Calculated properties

Crystal & Symmetry & Case & Functional & Result \\
\hline
orthorhombic ZrAsS & Immm & - & DFT-HSE06 & theoretical band-gap energy 0.0 eV \\
Ba8SrPt4 & C2/m & - & DFT-r2SCAN & average QTAIM charge of Ba 1.00 e; average QTAIM charge of Sr -0.79 e; average QTAIM charge of Pt -1.79 e \\
C8H6ClN3O & P-1 & - & r2SCAN+rVV10 & hole effective mass at 19 degrees from the direction perpendicular to the ab plane 3.3 m_e; m$_{h}$* (11° from b) 7.3 m_e; m$_{h}$* (17° from a*) 31 m_e \\
cubic CrLiNa$_{2}$H$_{6}$ & Fm$\bar{3}$m & - & DFT-r2SCAN & effective mass of electrons 2.40 m_e \\
MgRhZn4 & Pmma & - & DFT-r2SCAN & wavelength of the dip in reflectivity 420 nm; dip reflectivity R$_{dip}$ 56 % \\
Sn2TeSe6 & C2/m & - & r2SCAN+rVV10 & effective hole mass parallel to b 0.39 m_e; hole effective mass at 15 degrees from the direction perpendicular to the ab plane 0.43 m_e; valence-band hole effective mass at an angle of 15° to a 1.7 m_e \\
Zr2MnCoIr2Al2 & P-4m2, #115 & Ir-193 Moessbauer spectrometry & DFT-r2SCAN & ⟨δ⟩ relative to Ir metal 0.97 mm/s \\
monoclinic BiSnAu$_{2}$Ba & P2$_{1}$/m & - & r2SCAN+rVV10 & ρλ product along the least favorable axis 35.2 ×10⁻¹⁶ Ω m² \\